First-principles data

a free-standing (101) film of 3 cation layers cut from tetragonal (P42/nmc) HfO2, indexed on a 3.6 × 3.6 × 5.2 Å cell, with 4 × (O replaced by 2 F) on each face per 45 Å² cell by HSE06 on r²SCAN+rVV10 geometries (remark: not checked against measurements; the bare film is only metastable; it may have no barrier to the lower form; only metastable) → reaction energy relative to the bare film per O replaced by 2 F, consuming HF and releasing H2O (negative if favorable) -1.218 eV, ionisation energy minus that of the adsorbate-free film (taken from the bulk valence band edge, mean of both sides) 3.10 eV
clean (0001) surface of ruthenium, surface Ru atom (bonded to 9 Ru, and to Ru of the adsorbate; level with the adsorbate-free surface's top heavy atom; one of 2 alike) beside intact adsorbed RuCp2, coverage 0.99 per nm² by r²SCAN ΔSCF on r²SCAN+rVV10 geometries (remark: its lab check passed, but had no case like this; partly dissociated, with a bond stretched by over 18%) → binding energy of the Ru 3d5/2 photoemission line (zero at the Fermi level, calibrated using one measured line) 279.74 eV, Ru 3d5/2 relative binding energy (substrate line set to zero) -0.26 eV, initial-state term of ΔEB(Ru 3d5/2) relative to the substrate line -0.18 eV, Ru 3d5/2 XPS shift due to final-state effects, measured from the substrate's own peak -0.08 eV
freestanding (110)-oriented tetragonal Hf0.5Zr0.5O2 (P42/nmc) thin film with a thickness of 6 cation layers, indexed on a 3.6 × 3.6 × 5.2 Å cell, Hf and Zr in alternate planes, with 2 HF taken up on each face per 26 Å² cell by r²SCAN+rVV10 (remark: not checked against measurements; the bare film is only metastable; it may have no barrier to the lower form; sensitive to the arrangement of H; only metastable) → ionisation energy minus that of the adsorbate-free film (taken from the bulk valence band edge, mean of both sides) -0.62 eV
α-Al2O3 (R-3c), Fe interstitial, net spin 0 μB at charge +2 and 1 μB at charge +1, in a metastable form at charge +1 by DD-r²SCAN + one-dimensional multiphonon theory with HSE06 coupling (remark: the spin is unsure; a lower electronic state was found; a real capture probably passes through an excited state; from an extrapolated curve; other routes probably dominate; depends on where the coupling is taken; such values missed their lab check badly, and real capture can be far faster) → electron trapping cross-section at 300 K, direct multiphonon mechanism, trap charge +2 before capture 2.9e-19 cm²
Ga-Zn-O in the amorphous phase (Ga:Zn at. ratio 1:5), Ga atom (bonded to 4 O; 3.23 Å from the defect) at interstitial H (charge +1; as a hydroxyl; nearest metals Zn at 2.4 Å, Ga at 2.5 Å, Zn at 2.6 Å, Zn at 2.6 Å and Zn at 2.8 Å) by DFT-r2SCAN (remark: not checked against measurements; a learned potential made the glass; includes a lasting rearrangement of the glass; without the cell's charged background, about 0.2 eV higher per unit of positive charge; with the core hole its sign may differ) → Ga 1s BE shift (initial state only) vs. mean Ga BE of the defect-free film -0.31 eV, defect-induced initial-state shift in the Ga 1s binding energy of the same atom 0.25 eV
the reaction Ru(CH3C(O)CHC(CH2)O)(acac)* → Ru(acac)* + CH3C(O)CHC(CH2)O* on Al/Ru-terminated RuAl(110), acac: acetylacetonate by harmonic transition-state theory on optB88-vdW//rev-vdW-DF2 (remark: the same calculation in rev-vdW-DF2 missed its lab check on barriers; DFT didn't follow the whole path) → base-10 logarithm of the forward reaction rate constant in s⁻¹ at 200 °C 1.2, base-10 logarithm of the forward reaction rate constant in s⁻¹ at 300 °C 3.5, base-10 logarithm of the forward reaction rate constant in s⁻¹ at 400 °C 5.1, log10 of the reverse reaction rate per site in s⁻¹ at unit coverages and 300 °C -1.4
reaction Rh(acac)(CO)2(g) + 19/6 O3(g) → Rh(s) + 3 CO2(g) + 4 CO(g) + 7/2 H2O(g), acac: acetylacetonate by rev-vdW-DF2 (remark: this method missed its lab check, putting depositions too far uphill) → electronic reaction energy ΔEr -19.97 eV, free energy of reaction, ΔGr, at 200 °C and a partial pressure of 1 bar for each gas -24.50 eV, free energy of reaction, ΔGr, at 300 °C and a partial pressure of 1 bar for each gas -25.41 eV, free energy of reaction, ΔGr, at 400 °C and a partial pressure of 1 bar for each gas -26.31 eV
Zr(NMe2)4 adsorbed on bare Cu(100), coverage 0.99 per nm², intact by rev-vdW-DF2 → d_min(Zr_ads-Cu_surf) 2.94 Å